DFT results

Rb2SiS3 in C2/m, K substituting for Rb (5-fold site), 1 in 12
functional: MS0
remark: doubtful: it includes the strain energy of another functional's geometry
substitutional energy: 0.08 eV